{"formula": "pristine tungsten (110) surface", "case": "one impact of a neutral 75 eV Ar atom, at normal incidence, aiming point 0.1 Å from the highest W atom, line of incidence 0.10 Å from surface W and 1.48 Å from W at a depth of 2.1 Å, substrate at 0 K", "xc": "r2SCAN+rVV10 on r2SCAN geometries", "remark": "not checked against measurements; a longer run might end differently; one trajectory, not a mean", "E_final − E_initial (relaxed slab + outgoing species at rest vs. untouched slab + free projectile) [eV]": 4.94}
{"formula": "bare m-HfO2(-111) surface", "case": "one impact of a neutral 25 eV Ar atom, incidence angle 55° to the normal, impact parameters 1.80 Å (Hf, 1.2 Å below the top) and 1.58 Å (O, 0.4 Å below the top), 0 K", "xc": "RPBE on r2SCAN geometries", "remark": "not checked against measurements; one trajectory, not a mean", "E_final − E_initial (relaxed slab + outgoing species at rest vs. untouched slab + free projectile) [eV]": 1.18}
{"formula": "bare Si(100), with buckled dimers (p(2×2))", "case": "one impact of a neutral 25 eV Br atom, incident along the normal, aimed at a point 0.1 Å from the highest Si atom, on a line that passes 0.10 Å from Si at the top and 1.82 Å from Si 1.4 Å below the top, slab at 0 K", "xc": "r2SCAN+rVV10 on r2SCAN geometries", "remark": "not checked against measurements; not converged with the k-mesh; one trajectory, not a mean", "permanent energy change from the Br impact (relaxed slab with the Br and any ejected species at rest, vs. untouched slab and free projectile) [eV]": 2.06}
{"formula": "amorphous SiO2 with 4.1 Si-CH3 per nm²", "case": "one impact of a neutral 15 eV Ar atom, incident along the normal, on a line that passes 0.98 Å from H 1.2 Å above the top and 1.54 Å from H 1.4 Å above the top, slab at 0 K", "xc": "RPBE on r2SCAN geometries", "remark": "not checked against measurements; a longer run might end differently; one trajectory, not a mean; a learned potential made the glass; too near zero to tell its sign", "permanent energy change from the Ar impact (relaxed slab with the Ar and any ejected species at rest, vs. untouched slab and free projectile) [eV]": 0.16}
{"formula": "GaN(0001) covered with ¾ Cl per top-layer Ga", "case": "one impact of a neutral 15 eV Ar atom, θ_i = 0°, b = 1.42 Å from Cl at +1.8 Å and 0.16 Å from Ga at −0.1 Å relative to the top, T_slab = 0 K", "xc": "RPBE on r2SCAN geometries", "remark": "not checked against measurements; one trajectory, not a mean; too near zero to tell its sign", "E_final − E_initial (relaxed slab + outgoing species at rest vs. untouched slab + free projectile) [eV]": -0.04}
{"formula": "Cl-covered Si0.5Ge0.5(100)(2×1) (two Cl per dimer, one on each atom)", "case": "one impact of a neutral 50 eV Kr atom, normal-incidence trajectory, lateral offset 0.53 Å from Cl (2.0 Å above top) and 1.22 Å from Ge (at top), T = 0 K", "xc": "r2SCAN+rVV10 on r2SCAN geometries", "remark": "not checked against measurements; the slab is thin for this impact; a longer run might end differently; one trajectory, not a mean", "E_final − E_initial (relaxed slab + outgoing species at rest vs. untouched slab + free projectile) [eV]": 5.18}
{"formula": "rearranged form of amorphous Si3N4 with F and NH", "case": "one impact of a neutral 35 eV Ar atom, incident along the normal, aimed at a point 0.1 Å from the highest Si atom, on a line that passes 0.69 Å from F 0.6 Å above the top and 0.10 Å from Si 0.8 Å below the top, slab at 0 K", "xc": "r2SCAN+rVV10 on r2SCAN geometries", "remark": "not checked against measurements; a longer run might end differently; one trajectory, not a mean; a learned potential made the glass", "E_final − E_initial (relaxed slab + outgoing species at rest vs. untouched slab + free projectile) [eV]": 2.72}